Simulation summary

compound & space group & method & DOS within ~0.2 eV of E$_F$ [states/eV per atom] \\
\hline
Ag$_3$Al$_4$Ni & #146 & PBEsol & 0.272 \\